{"formula": "Co₂Ag₃Al₃", "sg": "Cm", "case": "(010)-oriented surface, 4.3 Å film", "xc": "hybrid DFT (HSE06)", "net spin moment [μB/atom]": 0.5}
{"formula": "RbGdO₂", "sg": "R3̄m", "case": "(112̄0)-oriented surface, 5.3 Å film", "xc": "hybrid DFT (HSE06)", "net spin moment [μB/atom]": 1.8}